Calculated properties

Within harmonic transition-state theory on optB88-vdW//rev-vdW-DF2, the reaction Ni(CH2CHCH2)(Cp)* → Ni(cyclo[CCHCHCHCH])(CH2CHCH2)* + H* on Al/Ni-terminated NiAl(110) precovered with 0.6 Ni(Cp) per nm² (1.64 nm² cell) (remark: the same calculation in rev-vdW-DF2 missed its lab check on clean surfaces' barriers; DFT didn't follow the whole path) is found to have a log10 of the forward rate constant in s⁻¹ at 200 °C of 4.7, a log10 of the forward rate constant in s⁻¹ at 300 °C of 6.1, a log10 of the forward rate constant in s⁻¹ at 400 °C of 7.0, a log10 of the backward rate constant in site⁻¹ s⁻¹ at 300 °C and unit coverages of 0.8 and a log10 of the reactive sticking coefficient at 300 °C, neglecting site blocking by the layer of -3.7.

Within r2SCAN meta-GGA, In at the Σ13 (320)[001] symmetric tilt grain boundary in fcc Cu (one solute atom per 0.69 nm²) (remark: not checked against measurements) is found to have a solute energy at the most stable free-surface site on either side of the fracture, relative to substitutional solution in bulk Cu (negative = segregates) of -1.34 eV.

A Zn atom (bonded to 4 O; 2.83 Å from the defect) at an O vacancy holding two H (charge +2; as one H on metal and a hydroxyl; the missing O was bonded to 1 In and 3 Zn; nearest metals In at 2.0 Å, Zn at 2.1 Å, Zn at 2.3 Å, Zn at 2.8 Å and Zn at 3.1 Å) in amorphous In-Ga-Zn oxide (In:Ga:Zn = 3:1:1) was studied in HSE06 on r²SCAN geometries (remark: such values missed their lab check; a learned potential made the glass), where its ⁶⁷Zn NMR quadrupolar coupling parameter C_Q equals 22.7 MHz.

Within PBE0-D3(BJ) on r²SCAN+rVV10 geometries, one HCl molecule in SiO2 in a low-density amorphous state (at one cell's bottleneck, in a ring of 10 Si and 10 O atoms, centred 2.72 Å from the nearest atom of the undisturbed glass, closest contact H to O 2.35 Å) (remark: not checked against measurements; the glass is a bond-switching model) is found to have a permeation energy barrier ΔE_perm (top of the easiest pathway through the glass, with the free gas as zero) of -0.13 eV and a migration energy E_m (deepest site to the peak of the lowest-barrier path across the glass) of 0.28 eV.